## AgBO2 (Cc, No. 9), Cd atom occupying an Ag lattice site (CdAg)
r2SCAN with HSE06 band edges results
charge-state transition level (1+/1−) referenced to the VBM: 1.41 eV
charge-state transition level (1+/1−) under the CBM: 1.37 eV